{"compound": "SmIr2Si2", "space_group": "P4/nmm, #129", "method": "r2SCAN", "electronic density of states at the Fermi level N(E_F) [per eV per atom]": 0.46}
{"compound": "Ti3Ir", "space_group": "Immm, #71", "method": "r2SCAN", "electronic density of states at the Fermi level N(E_F) [per eV per atom]": 0.85}